Formula; Space group; Case; Functional; Remark; Result
CsKSe5; Cm; neutral Se vacancy (site 2 of 3), 28-atom cell; DFT-HSE06; -; "theoretical largest energy gap near the Fermi level 1.661 eV; theoretical highest occupied to lowest unoccupied eigenvalue gap 1.661 eV"
PS9Te2Zr6; -; 2D form, close pair; DFT-PBEsol; -; "theoretical largest energy gap near the Fermi level 0.691 eV; theoretical highest occupied to lowest unoccupied eigenvalue gap 0.691 eV"
BeCrLa3S7; #173; -; DFT-HSE06; not the ground state; "theoretical largest energy gap near the Fermi level 2.033 eV; theoretical highest occupied to lowest unoccupied eigenvalue gap 2.033 eV; maximum atom-resolved spin moment 2.955 μB"
pyrochlore Mn2O7Sc2; -; Cr on the Mn site, 1 in 8; DFT-PBEsol; doubtful; theoretical largest energy gap near the Fermi level 0.370 eV